DFT results

bare Cu(111), reaction [C4H9S]* + Ru(acac)2(CO)2 → acac* + [C4H9S]Ru(acac)(CO)2 (Ru(acac)2(CO)2 = bis(acetylacetonato)dicarbonylruthenium) at a full inhibitor layer of butanethiol (bound by BuSH → C4H9S* + ½ H2; 6.1 per nm²), less one molecule per cell,, 1.48 nm² cell, gas at 10 Pa | transition-state theory on r²SCAN+rVV10 (remark: not checked against measurements; a lower path may exist; a surface atom is drawn up, over an unknown barrier; an inhibitor lifts off the surface, over an unknown barrier; from a constrained structure, not a true saddle; with estimated vibrations) | Arrhenius activation energy of the reaction from the adsorbed state at 250 °C 4.84 eV | log10 of the forward prefactor in s⁻¹ at 250 °C, with the adsorbed state as the initial state 12.8 | log10(k/s⁻¹) from the adsorbed state at 250 °C -33.8 | log10 of the fraction of impinging molecules that react at 250 °C -44.9
amorphous HfO2 with 6.7 OH per nm², reaction Hf(NMe2)4 → HfC8H24N4(H)* (in which the surface's O-H bond parts, with what it took from the surface in brackets; Hf(NMe2)4 = tetrakis(dimethylamido)hafnium) at a full inhibitor layer of butanoic acid (bound by nPrCOOH + OH* → C4H7O2* + H2O; 5.0 per nm²), 1.19 nm² cell, gas at 10 Pa | transition-state theory on r²SCAN+rVV10 (remark: not checked against measurements; a higher saddle may lie on the way; a product has no bond to the surface, and might desorb; a surface atom is drawn up, over an unknown barrier; an unconfirmed saddle; one patch of a glass that a learned potential made; the product can fall back, so it assumes a further step that takes 1 s; with estimated vibrations) | log10 of the net rate per site in s⁻¹ at 150 °C, ignoring competing reactions -50.8 | log10 of the net rate per site in s⁻¹ at 250 °C, ignoring competing reactions -45.1 | log10 of the net rate per site in s⁻¹ at 350 °C, ignoring competing reactions -41.2